{"formula": "gas-phase reaction TiCpH3 → TiCpH2 + H", "xc": "ωB97M(2)//PBE0-D3(BJ)", "remark": "not checked against measurements", "bond dissociation enthalpy (BDE) at 298 K [kJ mol⁻¹]": 237.3}
{"formula": "bare Ru(0001)", "case": "surface Ru atom (bonded to 9 Ru, and to Hf of the adsorbate; level with the adsorbate-free surface's top heavy atom; one of 2 alike) beside reacted HfCp2Cl2 (split into C10H10ClHf (on Ru) and Cl (on Ru)), coverage 0.99 per nm²", "xc": "r²SCAN+rVV10", "remark": "other products may be lower", "length of the shortest ruthenium–ruthenium bond [Å]": 2.56, "longest Ru–Ru bond length [Å]": 2.75, "Ru–Hf bond length to the adsorbate [Å]": 2.66}
{"formula": "gas-phase reaction Ir(MeCp)(chd) + HF → IrF(chd) + MeCpH", "case": "chd: 1,3-cyclohexadiene", "xc": "ωB97M(2)//PBE0-D3(BJ)", "remark": "not checked against measurements", "ΔH(298 K) of reaction [kJ mol⁻¹]": 205.1}
{"formula": "amorphous InGaZnO4 (cooled at 270 K/ps)", "case": "O atom (bonded to 2 Ga and 1 Zn at 1.81 to 1.93 Å), defect-free, quenched sample 8", "xc": "DFT (r2SCAN)", "remark": "such values missed their lab check; a learned potential made the glass", "electric quadrupole coupling constant C_Q of the O-17 nucleus [MHz]": 5.71, "EFG asymmetry parameter η": 0.57}
{"formula": "W(CH3)Cl4* → WCl4* + CH3* on W(110)", "xc": "harmonic transition-state theory on RPBE//rev-vdW-DF2", "log10 of the forward rate constant in s⁻¹ at 200 °C": 8.0, "log10 of the forward rate constant in s⁻¹ at 300 °C": 8.9, "log10 of the forward rate constant in s⁻¹ at 400 °C": 9.5, "lg(k_rev/s⁻¹) at 300 °C, site-normalised, unit coverages": 4.5}
{"formula": "amorphous oxide of Ga and Zn in the atomic ratio 1:2", "case": "O atom (bonded to 2 Ga and 1 Zn; 3.05 Å from the defect) at an O vacancy (charge 0; the missing O was bonded to 1 Ga and 3 Zn; nearest metals Zn at 1.5 Å, Ga at 1.7 Å, Zn at 2.0 Å, Zn at 3.1 Å and Zn at 3.2 Å)", "xc": "DFT (r2SCAN)", "remark": "not checked against measurements; a learned potential made the glass; with the core hole its sign may differ", "O 1s XPS binding energy shift (initial-state approximation) referenced to the mean of all O sites in the defect-free film [eV]": 0.05, "initial-state oxygen 1s core-electron binding energy minus that of the same atom without the defect [eV]": -0.04}
{"formula": "wurtzite GaN with Mg on 16.7% of the cation sites and Zr on 16.7% of the cation sites", "case": "(0001) film at 0% biaxial strain, one quasi-random Ga32Mg8Zr8N48 cell, single domain", "xc": "DFT (r2SCAN)", "remark": "not checked against measurements", "C11 [GPa]": 280, "C12 [GPa]": 128, "C13 [GPa]": 108, "C33 [GPa]": 245, "C44 [GPa]": 78}
{"formula": "short-circuited W(001)/Hf0.5Zr0.5O2(001)/W(001) capacitor with the film in the ferroelectric Pca2_1 phase", "case": "MFM stack with abrupt interfaces, single-domain ordered-alloy FE of 8 cation layers, BCC tungsten strained to the FE lattice, P counted from nonpolar cubic fluorite", "xc": "LDA on r²SCAN+rVV10 geometries", "remark": "the same calculation in HSE06 missed its lab check; the electrode is strained by up to 5.2%", "conduction-band offset from the electrode Fermi level (P away from the interface) [eV]": 1.13, "electron barrier Φe at the interface with positive bound polarization charge [eV]": 1.31, "hole barrier height for polarization directed away from the interface [eV]": 2.86, "hole Schottky barrier height with polarization pointing toward the interface [eV]": 2.67}